Calculated properties

With PBEsol on HSE06 geometries, we obtain for a Hᵢ-Zn_In pair in bixbyite indium sesquioxide (charge +1, spin 1/2, on the In site with 6 O at a mean 2.19 Å, about C1 symmetry, nucleus: In with 6 O at 2.14 to 2.21 Å, 2.16 Å from the atom with the most spin) (remark: the isotropic part lacks core polarization) an isotropic ¹¹⁵In hyperfine coupling a of -108 MHz and an axial ¹¹⁵In hyperfine coupling b (A∥ = a + 2b) of -2.19 MHz.